- orthorhombic CdHgMgTe₃ (C222₁): r²SCAN m_e* 0.10 mₑ
- monoclinic O₃SbSr (C2/m): r²SCAN m_e* 0.34 mₑ
- monoclinic Pd₇Ta (C2/m): EAM (force field) (remark: without LO-TO splitting) highest optical phonon frequency at Γ 204 cm-1
- monoclinic NaP₃ (C2/m): r²SCANh strong-absorption onset (α = 10 μm⁻¹) 1.062 eV, reflectance R at λ = 589 nm 53.12 %, index of refraction n for 589 nm light 3.954, extinction coefficient k at 589 nm 3.032, index of refraction n for 193 nm light 1.395, extinction coefficient k at 193 nm 1.156
- monoclinic Cu₃MoNi₃Ru (Cm): GGA-PBEsol enthalpy of formation 0.13 eV per atom
- monoclinic Mg₆S₅Te (C2): GGA-PBEsol (remark: doubtful) directionally averaged hole effective mass (harmonic mean) 0.999 mₑ
- monoclinic B₂Br₃I₃ (Pm), under 6 GPa: rev-vdW-DF2 V/N 25.4 Å³ per atom
- Sc4Te3Se (Cmmm), -2.4% uniaxial strain along [100]: r²SCAN V/N 24.1 Å³ per atom
- rhombohedral Ba₂BiO₆Ta (R3̄): r²SCAN V/N 15.8 Å³ per atom
- trigonal AlB₂N₂P (P3m1): BEEF-vdW V/N 9.6 Å³ per atom
- Sc5GaTe4 (I4/m), at 0.5 GPa: GGA-PBEsol V/N 23.6 Å³ per atom
- tetragonal Al₄GaIr₅ (P4/mmm), sheared by +3% between the [110] and [001] axes: r²SCAN density of electronic states g(E) within roughly 0.2 eV on either side of the Fermi level 0.272 states/eV per atom, E_strained − E_unstrained 4.906 meV/atom, shear stress component 3.879 GPa
- Fe2Co4AlGe (P4/nmm): r²SCAN mass per unit volume 8.111 g/cc, avg. NN distance r_NN 2.448 angstrom, cell parameter a 4.012 angstrom, c lattice constant 11.37 angstrom, Ge-site bond length averaged over the 8 nearest neighbours 2.454 angstrom
- trigonal manganese selenide (P3̄m1), under biaxial strain of +1% in the (0001) plane: rev-vdW-DF2 strong-absorption onset (α = 10 μm⁻¹) 1.394 eV, reflectance R at λ = 589 nm 33.23 %, index of refraction n for 589 nm light 3.332, extinction coefficient k at 589 nm 1.093, index of refraction n for 193 nm light 1.692, extinction coefficient k at 193 nm 1.499; vs lab value: unstrained MnSe (Fm-3m): refractive index = 2.83 (long-wavelength limit, n infinity)
- trigonal Pd₃S₈Ta₂ (P3̄m1): r²SCAN+D3(BJ) mass per unit volume 4.995 g/cc, avg. NN distance r_NN 2.287 angstrom, cell parameter a 7.209 angstrom, c lattice constant 6.926 angstrom, Ta-site bond length averaged over the 4 nearest neighbours 2.274 angstrom
- tetragonal Cu₂PuSi₂ (I4/mmm): r²SCAN density of electronic states g(E) within roughly 0.4 eV on either side of the Fermi level 0.699 states/eV per atom, largest on-site spin moment 4.893 Bohr magnetons